{"formula": "beta-Si3N4", "case": "antisite Si on the N sublattice, in its lowest form at each charge", "xc": "HSE06", "remark": "not checked against measurements", "Ω_rel for q = +1 with EF at the valence-band maximum [Å3]": 15.4, "defect relaxation volume in charge state +1 at EF = E_CBM [Å3]": 17.7, "change in formation energy per unit tensile biaxial strain in the (001) plane for charge state +1 with the Fermi level at the valence band maximum [meV/%]": -668, "linear coefficient of E_f(ε) for uniaxial stress in the [100] direction, ε > 0 in tension, charge state +1, εF at the VBM [meV/%]": -193}
{"formula": "cubic InP", "sg": "F-43m, cubic", "case": "interstitial Ru atom, in the lowest form on its migration path", "xc": "r²SCAN", "remark": "a rival form or path lies close; this method missed its lab check", "relaxation volume ΔV_rel of the 0 charge state [Å3]": 12.2}
{"formula": "monoclinic ZrO2", "sg": "P2_1/c, monoclinic", "case": "interstitial Cu atom, in the lowest form on its migration path", "xc": "r²SCAN", "remark": "a rival form or path lies close; not checked against measurements", "Ω_rel for q = +2 with EF at the valence-band maximum [Å3]": 6.8, "defect relaxation volume in charge state +2 at EF = E_CBM [Å3]": 7.0}
{"formula": "HfZrO4", "sg": "Pc, monoclinic", "case": "interstitial N atom, an ordered alloy, in its lowest form at each charge", "xc": "HSE06", "remark": "not checked against measurements", "relaxation volume ΔV_rel of the 0 charge state [Å3]": 7.5}